First-principles data

At the r²SCAN+rVV10 level, the reaction Hf(NMe2)4 → Hf(NMe2)3* + NMe2* (Hf(NMe2)4 = tetrakis(dimethylamido)hafnium) at a full inhibitor layer of (dimethylamino)trimethylsilane (bound by SiMe3(NMe2) + H* → SiC3H9* + C2H7N; 2.8 per nm²) on ZnO(0001) (wurtzite, hydroxylated, bridging OH 5.6/nm²) (1.44 nm² cell) (remark: an unconfirmed saddle; the polar slab has an unscreened field) shows a reacting Hf-O distance at the transition state of 3.02 Å, a reacting N-Zn distance at the transition state of 2.95 Å, a reacting Hf-N distance at the transition state of 2.14 Å and a reacting O-Zn distance at the transition state of 2.36 Å.
At the r²SCAN+rVV10 level, the reaction Hf(NMe2)4 → Hf(NMe2)3* + NMe2* (Hf(NMe2)4 = tetrakis(dimethylamido)hafnium) at a full inhibitor layer of butanethiol (bound by BuSH → C4H9S* + H*; 0.8 per nm²) on bare amorphous HfO2 (1.19 nm² cell) (remark: an unconfirmed saddle; one patch of a glass that a learned potential made) shows a reacting Hf-O distance at the transition state (shorter of two) of 2.09 Å, a reacting Hf-O distance at the transition state (longer of two) of 2.13 Å, a reacting N-Hf distance at the transition state (shorter of two) of 2.15 Å and a reacting N-Hf distance at the transition state (longer of two) of 4.17 Å.